First-principles data

ordered Cs0.75Rb0.25Cl in Cmmm by r²SCAN+rVV10 -> mean Bader basin volume (Cs) 39.6 Å³, mean Bader basin volume (Rb) 30.0 Å³, mean Bader basin volume (Cl) 39.8 Å³
PtY2Se in R-3m by r²SCAN -> mean Bader basin volume (Y) 15.6 Å³, mean Bader basin volume (Pt) 34.0 Å³, mean Bader basin volume (Se) 32.9 Å³
Zn6Cu3Rh in P21/m by r²SCAN -> mean Bader basin volume (Rh) 16.9 Å³, mean Bader basin volume (Cu) 12.9 Å³, mean Bader basin volume (Zn) 12.3 Å³
C17H17NO2S in P-1 by r²SCAN+rVV10 -> mean Bader basin volume (C) 10.5 Å³, mean Bader basin volume (H) 6.4 Å³, mean Bader basin volume (O) 18.4 Å³, mean Bader basin volume (N) 12.1 Å³, mean Bader basin volume (S) 5.8 Å³
Y3RhPt2In3 in P-62m by r²SCAN -> mean Bader basin volume (Y) 15.4 Å³, mean Bader basin volume (Rh) 22.8 Å³, mean Bader basin volume (Pt) 29.3 Å³, mean Bader basin volume (In) 22.0 Å³
In3MnTl3Br8 in R-3m by r²SCAN+U+rVV10 -> mean Bader basin volume (Tl) 32.9 Å³, mean Bader basin volume (Mn) 12.7 Å³, mean Bader basin volume (In) 31.8 Å³, mean Bader basin volume (Br) 37.6 Å³
GdMg2Cu9 in P63/mmc by r²SCAN -> mean Bader basin volume (Gd) 16.9 Å³, mean Bader basin volume (Mg) 6.3 Å³, mean Bader basin volume (Cu) 15.8 Å³
Cr2FeRbO8 in Pnma by r²SCAN+U -> mean Bader basin volume (Rb) 25.8 Å³, mean Bader basin volume (Fe) 7.4 Å³, mean Bader basin volume (Cr) 7.2 Å³, mean Bader basin volume (O) 15.9 Å³
Cu2Ca3O4Br2 in I4/mmm by r²SCAN+U+rVV10 -> mean Bader basin volume (Ca) 12.0 Å³, mean Bader basin volume (Cu) 10.1 Å³, mean Bader basin volume (O) 12.1 Å³, mean Bader basin volume (Br) 34.2 Å³
CrP4O11 in P-1 by r²SCAN+U -> mean Bader basin volume (Cr) 10.6 Å³, mean Bader basin volume (P) 2.9 Å³, mean Bader basin volume (O) 16.7 Å³
C16H16BrF3O2 in P21 by r²SCAN+rVV10 -> mean Bader basin volume (C) 8.7 Å³, mean Bader basin volume (H) 6.6 Å³, mean Bader basin volume (O) 15.7 Å³, mean Bader basin volume (Br) 37.2 Å³, mean Bader basin volume (F) 14.2 Å³
KAs2Se4 in P-1 by r²SCAN+rVV10 -> mean Bader basin volume (K) 21.6 Å³, mean Bader basin volume (As) 21.1 Å³, mean Bader basin volume (Se) 30.8 Å³
Y6SbP3S2 in C2/m by r²SCAN -> mean Bader basin volume (Y) 15.5 Å³, mean Bader basin volume (Sb) 37.7 Å³, mean Bader basin volume (P) 30.9 Å³, mean Bader basin volume (S) 29.5 Å³
SnBiCsCl6 in P312 by r²SCAN+rVV10 -> mean Bader basin volume (Cs) 40.0 Å³, mean Bader basin volume (Bi) 20.5 Å³, mean Bader basin volume (Sn) 22.7 Å³, mean Bader basin volume (Cl) 36.1 Å³
GeAs4Te7 in P-3m1 by r²SCAN+rVV10 -> mean Bader basin volume (Ge) 19.3 Å³, mean Bader basin volume (As) 20.7 Å³, mean Bader basin volume (Te) 33.1 Å³
NaTl3Pu2Se6 in C2/m by r²SCAN+rVV10 -> mean Bader basin volume (Na) 9.7 Å³, mean Bader basin volume (Tl) 30.5 Å³, mean Bader basin volume (Pu) 20.2 Å³, mean Bader basin volume (Se) 33.9 Å³